Calculated properties

PBEsol ΔSCF on r²SCAN+rVV10 geometries predicts that an O atom (bonded to Mo, and to Hf of the surface) of intact adsorbed MoO2Cl2 on hydroxylated monoclinic HfO2(001), with 7.6 bridging OH per nm² (coverage 0.95 per nm²) (remark: its lab check passed, but had no case like this) has an O 1s binding energy (referenced to the vacuum level of the adsorbate-free surface, calibrated to one measured line) of 536.18 eV and an O 1s BE shift from the substrate signal of 0.77 eV. PBEsol ΔSCF on r²SCAN+rVV10 geometries gives an O atom (in C5H5FeO3; bonded to 2 O) of the adsorbed product of the step O-Fe(C5H5)* + O3 → O-Fe(C5H5O3)* (earlier: FeCp2 binds at O-H and loses Cp as CpH) on α-cristobalite SiO2(101) with 4.9 single silanols per nm² (coverage 0.61 per nm²) (remark: its lab check passed, but had no case like this; the product may have lower forms; less sure, as electrons probably drifted into a level that the hole pulls down) an O 1s binding energy (referenced to the vacuum level of the adsorbate-free surface, calibrated to one measured line) of 540.39 eV and an O 1s BE shift from the substrate signal of 2.44 eV.